Calculated properties

We ran r²SCAN on V4MoPt5 [P4/mmm, no. 123] (remark: metallic, and in good metals electrons carry most of the heat) and found that its Pugh ratio (K/G) is 1.55, its longitudinal wave velocity is 5.19 km s⁻¹, its vt is 3.06 km s⁻¹, its mean sound velocity vm is 3.39 km s⁻¹, its Debye temperature θD is 414 K and its amorphous limit of the lattice thermal conductivity is 1.1 W/m·K.
We ran r²SCAN on La2MgTiO6 (lanthanum magnesium titanate) [C2/m, no. 12] and found that its Pugh ratio (K/G) is 1.90, its longitudinal wave velocity is 6.73 km s⁻¹, its vt is 3.74 km s⁻¹, its mean sound velocity vm is 4.17 km s⁻¹, its Debye temperature θD is 540 K and its amorphous limit of the lattice thermal conductivity is 1.5 W/m·K.
When CdI2-type magnesium iodide is calculated with r2SCAN+rVV10, the Pugh ratio (K/G) is 1.71, the longitudinal wave velocity is 2.67 km s⁻¹, the vt is 1.53 km s⁻¹, the mean sound velocity vm is 1.70 km s⁻¹, the Debye temperature θD is 156 K and the amorphous limit of the lattice thermal conductivity is 0.30 W/m·K.
We ran r²SCAN on La4MgAg [P4/mmm, no. 123] (remark: metallic, and in good metals electrons carry most of the heat) and found that its Pugh ratio (K/G) is 1.70, its longitudinal wave velocity is 3.14 km s⁻¹, its vt is 1.80 km s⁻¹, its mean sound velocity vm is 2.00 km s⁻¹, its Debye temperature θD is 186 K and its amorphous limit of the lattice thermal conductivity is 0.37 W/m·K.